Calculated properties

Within transition-state theory on ωB97M-V//r²SCAN+rVV10, the reaction SiMe3(NMe2) → SiMe3* + NMe2* (opening one of the surface's Si-O bonds; SiMe3(NMe2) = (dimethylamino)trimethylsilane) on amorphous SiO2 dried to 1.4 free OH per nm², with strained Si atoms exposed (1.45 nm² supercell, gas pressure 10 Pa) (remark: r2SCAN+rVV10 missed its lab check on sticking probabilities; a lower path may exist; an unconfirmed saddle; one patch of a glass that a learned potential made; the slab has a lower form; with estimated vibrations) is found to have a log10 of the site-normalised net rate (s⁻¹) at 150 °C, parallel reactions not considered of 3.8, a log10 of the site-normalised net rate (s⁻¹) at 250 °C, parallel reactions not considered of 4.3, a log10 of the site-normalised net rate (s⁻¹) at 350 °C, parallel reactions not considered of 4.3 and a log10 of the site-normalised net rate (s⁻¹) at 450 °C, parallel reactions not considered of 4.2.